Crystal	Theory	Remark	Reaction enthalpy at 298 K [kJ/mol]
gas-phase ligand scrambling SiH<sub>2</sub>(OCH<sub>3</sub>)<sub>2</sub> + SiH<sub>4</sub> → 2 SiH<sub>3</sub>OCH<sub>3</sub>	r²SCAN-D4//ωB97X-D3(BJ)	not checked against measurements	30.5